Computed values

Task: estimate the r2SCAN+U result for Sr2TiVO6 (I4/mmm).
Answer: maximum local moment m_max 0.75 μ_B, spontaneous magnetization 0.00 T and energetic preference for ferromagnetism over the lowest-lying alternative ordering -18 meV per magnetic atom

Q: What does GGA-PBE give for TaMnFe4Ge2 (R-3m)?
A: The magnetic moment is 0.50 Bohr magnetons per atom.

Task: estimate the rev-vdW-DF2 result for Ti3As2Te2 (R-3m).
Answer: volume per atom 21.2 Å3/atom

Task: estimate the r²SCAN result for Zr5CuSb3 (P63/mcm).
Answer: ΔH_f -0.78 eV/atom

Task: estimate the r2SCAN+U result for CsMnVO4 (P63).
Answer: volume per atom 19.2 Å3/atom

Task: estimate the r²SCAN result for Au3In (P63/mmc) (no spin).
Answer: ΔH_f -0.13 eV/atom

Task: estimate the r²SCAN result for Ca2LaAu (Pmn21).
Answer: maximum local moment m_max 0.09 μ_B, spontaneous magnetization 0.03 T, unsigned degree of spin polarisation at E_F 4 % and energetic preference for ferromagnetism over the lowest-lying alternative ordering 7 meV per magnetic atom

Q: What does r²SCAN give for LiTi2Al (Fm-3m)?
A: The volume per atom is 16.3 Å3/atom.

Q: What does r²SCAN give for spinel Y2ZnS4?
A: The G is 32 GPa and the elastic modulus is 84 GPa.

Q: What does r²SCAN give for MnSnF4 (I41md)?
A: The magnetic moment is 0.00 Bohr magnetons per atom.

Q: What does vdW-DF3-opt2 give for TlAuS (Cmcm)?
A: The density ρ is 8.99 g/cm³.

Task: estimate the r²SCAN result for CaPt2In (Pmma).
Answer: volume per atom 21.1 Å3/atom

Q: What does r2SCAN+rVV10 give for Pb2MnReO6 (R3m)?
A: The magnetic moment is 0.40 Bohr magnetons per atom.

Q: What does r2SCAN+rVV10 give for CuFeBr4 (P-42c)?
A: The density ρ is 4.30 g/cm³, the formation energy ΔE_cp relative to the most competing phases is -32 meV per atom and the energy of cohesion is 3.09 eV/atom.

Q: What does r²SCAN give for Rb2LiLaBr6 (Fm-3m)?
A: The magnetic moment is 0.00 Bohr magnetons per atom.

Task: estimate the r2SCAN+U result for AgNiF3 (R-3c).
Answer: maximum local moment m_max 1.74 μ_B, spontaneous magnetization 0.00 T and energetic preference for ferromagnetism over the lowest-lying alternative ordering -53 meV per magnetic atom